At the r2SCAN+rVV10 level, the reaction Zn-O + NH3 → Zn-NH2 + H-O of one molecule with one Zn-O bond in amorphous Zn2SiO4 (at one 1.94 Å bond picked as typical, with the attacked Zn bonded to 4 O, and the leaving O to 1 Si and 2 Zn at angles of 106° and 113° to the bond, with the molecule beside it, before it reacts) (remark: a learned potential made the glass; other bonds change too) shows a distance of the departing oxygen atom from the attacked zinc atom of 1.92 Å, a Zn(attacked)–N(molecule) distance of 2.85 Å, a separation between the incoming molecule's N and the transferred H of 1.02 Å and a separation between the departing oxygen and the hydrogen being transferred of 2.72 Å.